[transition-state theory on rev-vdW-DF2//r2SCAN+rVV10] amorphous HfO2 with 6.7 OH/nm², HfCl4 adsorbed on a full inhibitor layer of benzoic acid (bound by PhCOOH + OH* → C7H5O2* + H2O; 5.0 per nm²), 1.19 nm² supercell, gas pressure 10 Pa (remark: not checked against measurements; one patch of a glass that a learned potential made; with estimated vibrations): log10(θ) at adsorption-desorption equilibrium for the intact molecule, 250 °C, reactions ignored = -9.8
[transition-state theory on rev-vdW-DF2//r2SCAN+rVV10] bare TiN(100) surface, Mo(CO)6 adsorbed on a full inhibitor layer of trimethoxy(phenyl)silane (bound by SiPh(OMe)3 → SiC8H11O2* + CH3O*; 1.1 per nm²), less one molecule per cell,, 1.78 nm² supercell, gas pressure 10 Pa (remark: not checked against measurements; its electronic state is in doubt; with estimated vibrations): log10(θ) at adsorption-desorption equilibrium for the intact molecule, 250 °C, reactions ignored = -0.9
[transition-state theory on r2SCAN+rVV10] bare W(110), bis(cyclopentadienyl)dimethylhafnium adsorbed on a full inhibitor layer of aniline (bound by aniline → C6H6N* + ½ H2; 2.7 per nm²), less one molecule per cell,, 1.48 nm² cell, gas at 10 Pa (remark: not checked against measurements; with estimated vibrations): log10(θ) at adsorption-desorption equilibrium for the intact molecule, 250 °C, reactions ignored = -4.3
[transition-state theory on optB88-vdW//r2SCAN+rVV10] dehydrated surface of amorphous SiO2 bearing strained, exposed Si centers and 1.4 free OH groups per square nanometer, tricarbonyl(trimethylenemethane)ruthenium adsorbed on a full inhibitor layer of butanethiol (bound by BuSH → C4H9S* + H*; 0.7 per nm²), 1.45 nm² supercell, gas pressure 10 Pa (remark: not checked against measurements; one patch of a glass that a learned potential made; the slab has a lower form; with estimated vibrations): log10(θ) at adsorption-desorption equilibrium for the intact molecule, 250 °C, reactions ignored = -6.2
[transition-state theory on optB88-vdW//r2SCAN+rVV10] bare Mo(110), Mo(CO)6 adsorbed on a full inhibitor layer of N,N-dimethylaniline (bound by PhNMe2 → C8H10N* + ½ H2; 2.0 per nm²), less one molecule per cell,, 1.54 nm² cell, gas at 10 Pa (remark: not checked against measurements; the adsorbed molecule has taken so much charge that it has all but reacted; with estimated vibrations): log10(θ) at adsorption-desorption equilibrium for the intact molecule, 250 °C, reactions ignored = 0.0
[transition-state theory on optB88-vdW//r2SCAN+rVV10] clean Cu(111), tricarbonyl(trimethylenemethane)ruthenium adsorbed on a full inhibitor layer of trichloro(propyl)silane (bound by Si(nPr)Cl3 → SiC3H7Cl2* + Cl*; 2.0 per nm²), less one molecule per cell,, 1.48 nm² supercell, gas pressure 10 Pa (remark: not checked against measurements; with estimated vibrations): log10(θ) at adsorption-desorption equilibrium for the intact molecule, 250 °C, reactions ignored = -7.7
[transition-state theory on ωB97M-V//r2SCAN+rVV10] Al2O3 (amorphous, 7.2 surface F per nm²), tricarbonyl(trimethylenemethane)ruthenium adsorbed on a full inhibitor layer of (dimethylamino)trimethylsilane (bound by SiMe3(NMe2) → SiMe3(NMe2)*; 0.9 per nm²), 1.11 nm² supercell, gas pressure 10 Pa (remark: not checked against measurements; one patch of a glass that a learned potential made; the slab has a lower form; with estimated vibrations): log10(θ) at adsorption-desorption equilibrium for the intact molecule, 250 °C, reactions ignored = -5.4
[transition-state theory on optB88-vdW//r2SCAN+rVV10] clean Ru(0001), H2O adsorbed on a full inhibitor layer of isopropanol (bound by iPrOH → C3H7O* + ½ H2; 3.8 per nm²), 1.57 nm² supercell, gas pressure 10 Pa (remark: r2SCAN+rVV10 missed its lab check on layers' densities and losses; includes a rearrangement of the surface): log10(θ) at adsorption-desorption equilibrium for the intact molecule, 250 °C, reactions ignored = -7.6
[transition-state theory on optB88-vdW//r2SCAN+rVV10] Si(100)-(2×1), with one OH and one H on each dimer, and every OH on the same side of the row, methoxo(methyl)bis(methylcyclopentadienyl)hafnium adsorbed, 1.18 nm² cell, gas at 10 Pa (remark: not checked against measurements): log10(θ) at adsorption-desorption equilibrium for the intact molecule, 250 °C, reactions ignored = -5.3
[transition-state theory on ωB97M-V//r2SCAN+rVV10] hydroxylated h-La2O3(0001) with 10.0 OH nm⁻², tricarbonyl(trimethylenemethane)ruthenium adsorbed on a full inhibitor layer of butanethiol (bound by BuSH + OH* → C4H9S* + H2O; 5.8 per nm²), less one molecule per cell,, 1.20 nm² supercell, gas pressure 10 Pa (remark: not checked against measurements; the slab has a lower form; the surface has many forms, and lower ones may exist; with estimated vibrations): log10(θ) at adsorption-desorption equilibrium for the intact molecule, 250 °C, reactions ignored = -7.8
[transition-state theory on rev-vdW-DF2//r2SCAN+rVV10] θ-TaN(0001), with a full layer of NH in the places of the next N, MoF6 adsorbed, 0.89 nm² cell, gas at 10 Pa (remark: not checked against measurements; includes a rearrangement of the surface; its electronic state is in doubt): log10(θ) at adsorption-desorption equilibrium for the intact molecule, 250 °C, reactions ignored = -4.0
[transition-state theory on rev-vdW-DF2//r2SCAN+rVV10] model native oxide of Mo: a-MoO3, 4.1 OH nm⁻², bis(ethylcyclopentadienyl)ruthenium adsorbed on a full inhibitor layer of bis(dimethylamino)dimethylsilane (bound by SiMe2(NMe2)2 + H* → SiC4H12N* + C2H7N; 2.0 per nm²), 1.46 nm² supercell, gas pressure 10 Pa (remark: not checked against measurements; one patch of a glass that a learned potential made; with estimated vibrations): log10(θ) at adsorption-desorption equilibrium for the intact molecule, 250 °C, reactions ignored = -8.6